Computed values

Compound & Case & Method & Remark & Change in the electron barrier on polarization switching (pointing away from the electrode minus toward it) [eV] \\
\hline
shorted metal-ferroelectric-metal structure of Pca2_1 Hf$_{0.5}$Zr$_{0.5}$O$_{2}$(001) with Mo(110) as top and bottom electrodes & 8 cation planes thick, ordered alloy, bcc Mo strained to fit the film, abrupt single-domain model, polarization counted from cubic fluorite, with 1 O removed for each outermost cation at its top interface, at the top electrode & PBEsol with a finer k-mesh on r2SCAN+rVV10 geometries & the same calculation in r2SCAN+rVV10 missed its lab check; includes any change in the interface's bonding & 0.82 \\
Pt(111)/w-Al$_{0.67}$Sc$_{0.33}$N(0001)/Pt(111) capacitor in short circuit & 8 cation planes thick, ordered alloy with zigzag chains of the rarer cation, fcc Pt strained to fit the film, abrupt single-domain model, with Si in place of all the outermost cations at its top interface, at the bottom electrode & PBEsol with a finer k-mesh on r2SCAN+rVV10 geometries & the same calculation in r2SCAN+rVV10 missed its lab check; an electrode reconstructed; includes any change in the interface's bonding & -0.37 \\
shorted metal-ferroelectric-metal structure of Pca2_1 Hf$_{0.5}$Zr$_{0.5}$O$_{2}$(001) with W(110) as top and bottom electrodes & 8 cation planes thick, ordered alloy, bcc W strained to fit the film, abrupt single-domain model, polarization counted from cubic fluorite, with 1/2 O removed for each outermost cation at its top interface, at the top electrode & RPBE on r2SCAN+rVV10 geometries & the same calculation in r2SCAN+rVV10 missed its lab check; includes any change in the interface's bonding & 0.52 \\
shorted metal-ferroelectric-metal structure of Pca2_1 Hf$_{0.5}$Zr$_{0.5}$O$_{2}$(111) with Ru(0001) as top and bottom electrodes & 6 cation planes thick, ordered alloy, hcp Ru strained to fit the film, abrupt single-domain model, polarization counted from cubic fluorite, with 1/2 O removed and 1/2 N added for each outermost cation at its top interface, at the bottom electrode & RPBE on r2SCAN+rVV10 geometries & the same calculation in r2SCAN+rVV10 missed its lab check; includes any change in the interface's bonding & -0.24 \\
MFM capacitor at 0 V (ferroelectric: tetragonal P4mm PbTiO$_{3}$ (001), both electrodes: Pt (001)) & 17 cation planes thick, ending in TiO2, fcc Pt strained to fit the film, abrupt single-domain model, with Sn in place of all the outermost cations at its top interface, at the bottom electrode & PBEsol on r2SCAN+rVV10 geometries & the same calculation in r2SCAN+rVV10 missed its lab check; carriers spilled into the film in r2SCAN+rVV10, so barriers and fields reflect a pinned band edge, not the interface; includes any change in the interface's bonding & 0.66 \\